DFT results

Q: What does r²SCAN give for tetragonal Zr$_{3}$Al$_{5}$ (space group I4/mmm)?
A: The Zr 4d contribution to N(E$_{F}$) in states per eV per Zr atom is 0.76 and the Al 3p contribution to N(E$_{F}$) in states per eV per Al atom is 0.16.

Task: estimate the r²SCAN result for YPdP (space group Pnma).
Answer: Y 4d contribution to N(E$_{F}$) in states per eV per Y atom 0.052, Pd 4d contribution to N(E$_{F}$) in states per eV per Pd atom 0.012 and P 3p contribution to N(E$_{F}$) in states per eV per P atom 0.007

Task: estimate the r²SCAN result for rhombohedral Sc$_{4}$Rh$_{2}$PtZn (space group R$\bar{3}$m).
Answer: Sc 3d contribution to N(E$_{F}$) in states per eV per Sc atom 0.37, Rh 4d contribution to N(E$_{F}$) in states per eV per Rh atom 0.38, Pt 5d contribution to N(E$_{F}$) in states per eV per Pt atom 0.18 and Zn 3d contribution to N(E$_{F}$) in states per eV per Zn atom 0.008

Task: estimate the r²SCAN result for orthorhombic MgZr$_{2}$Zn$_{2}$ (space group Cmmm).
Answer: Zr 4d contribution to N(E$_{F}$) in states per eV per Zr atom 1.36 and Zn 3d contribution to N(E$_{F}$) in states per eV per Zn atom 0.027

Task: estimate the r²SCAN+rVV10 result for tetragonal La$_{4}$Ag$_{3}$Sb$_{8}$ (space group I$\bar{4}$2m).
Answer: La 5d contribution to N(E$_{F}$) in states per eV per La atom 0.24, La 4f contribution to N(E$_{F}$) in states per eV per La atom 0.11, Ag 4d contribution to N(E$_{F}$) in states per eV per Ag atom 0.085, Sb 5s contribution to N(E$_{F}$) in states per eV per Sb atom 0.017 and Sb 5p contribution to N(E$_{F}$) in states per eV per Sb atom 0.46

Q: What does r²SCAN+rVV10 give for orthorhombic MgBi$_{2}$ (space group Cmcm)?
A: The Bi 6s contribution to N(E$_{F}$) in states per eV per Bi atom is 0.025 and the Bi 6p contribution to N(E$_{F}$) in states per eV per Bi atom is 0.67.

Task: estimate the r²SCAN+U result for BaCu3Rh4O12 (space group Im-3).
Answer: Ba 5d contribution to N(E$_{F}$) in states per eV per Ba atom 0.059, Cu 3d contribution to N(E$_{F}$) in states per eV per Cu atom 0.051, Rh 4d contribution to N(E$_{F}$) in states per eV per Rh atom 0.74 and O 2p contribution to N(E$_{F}$) in states per eV per O atom 0.27

Q: What does r²SCAN give for Sc3Ag2Zn (space group P-3m1)?
A: The Sc 3d contribution to N(E$_{F}$) in states per eV per Sc atom is 0.91, the Ag 4d contribution to N(E$_{F}$) in states per eV per Ag atom is 0.066 and the Zn 3d contribution to N(E$_{F}$) in states per eV per Zn atom is 0.013.

Q: What does r²SCAN give for tetragonal TaRuRhGa (space group I$\bar{4}$m2)?
A: The Ta 5d contribution to N(E$_{F}$) in states per eV per Ta atom is 0.27, the Ru 4d contribution to N(E$_{F}$) in states per eV per Ru atom is 0.29, the Rh 4d contribution to N(E$_{F}$) in states per eV per Rh atom is 0.26, the Ga 4s contribution to N(E$_{F}$) in states per eV per Ga atom is 0.014 and the Ga 4p contribution to N(E$_{F}$) in states per eV per Ga atom is 0.13.

Task: estimate the r²SCAN result for SrAuGe (space group P-6m2).
Answer: Sr 4d contribution to N(E$_{F}$) in states per eV per Sr atom 0.33, Au 5d contribution to N(E$_{F}$) in states per eV per Au atom 0.13, Ge 4s contribution to N(E$_{F}$) in states per eV per Ge atom 0.024 and Ge 4p contribution to N(E$_{F}$) in states per eV per Ge atom 0.84

Task: estimate the r²SCAN result for hexagonal BaCu$_{2}$In$_{3}$ (space group P6/mmm).
Answer: Ba 5d contribution to N(E$_{F}$) in states per eV per Ba atom 0.44, Cu 3d contribution to N(E$_{F}$) in states per eV per Cu atom 0.088, In 5s contribution to N(E$_{F}$) in states per eV per In atom 0.058 and In 5p contribution to N(E$_{F}$) in states per eV per In atom 0.38

Task: estimate the r²SCAN result for monoclinic Zr$_{6}$As$_{2}$S (space group C2/m).
Answer: Zr 4d contribution to N(E$_{F}$) in states per eV per Zr atom 0.94, As 4s contribution to N(E$_{F}$) in states per eV per As atom 0.018, As 4p contribution to N(E$_{F}$) in states per eV per As atom 0.077 and S 3p contribution to N(E$_{F}$) in states per eV per S atom 0.066

Task: estimate the r²SCAN+rVV10 result for monoclinic U$_{3}$Tl$_{2}$Po$_{6}$ (space group C2/m).
Answer: U 6d contribution to N(E$_{F}$) in states per eV per U atom 0.20, U 5f contribution to N(E$_{F}$) in states per eV per U atom 1.20, Tl 6s contribution to N(E$_{F}$) in states per eV per Tl atom 0.001, Tl 6p contribution to N(E$_{F}$) in states per eV per Tl atom 0.032 and Po 6p contribution to N(E$_{F}$) in states per eV per Po atom 0.18

Task: estimate the r²SCAN result for monoclinic Sr$_{3}$PdIn$_{3}$ (space group C2/m).
Answer: Sr 4d contribution to N(E$_{F}$) in states per eV per Sr atom 0.44, Pd 4d contribution to N(E$_{F}$) in states per eV per Pd atom 0.18, In 5s contribution to N(E$_{F}$) in states per eV per In atom 0.038 and In 5p contribution to N(E$_{F}$) in states per eV per In atom 0.66

Task: estimate the r²SCAN result for cubic Y$_{4}$GeAs$_{3}$ (space group Pm$\bar{3}$m).
Answer: Y 4d contribution to N(E$_{F}$) in states per eV per Y atom 0.20, Ge 4s contribution to N(E$_{F}$) in states per eV per Ge atom 0.006, Ge 4p contribution to N(E$_{F}$) in states per eV per Ge atom 0.87, As 4s contribution to N(E$_{F}$) in states per eV per As atom 0.002 and As 4p contribution to N(E$_{F}$) in states per eV per As atom 0.14

Q: What does r²SCAN give for Ta3Nb2 (space group I4/mmm)?
A: The Ta 5d contribution to N(E$_{F}$) in states per eV per Ta atom is 1.10 and the Nb 4d contribution to N(E$_{F}$) in states per eV per Nb atom is 1.18.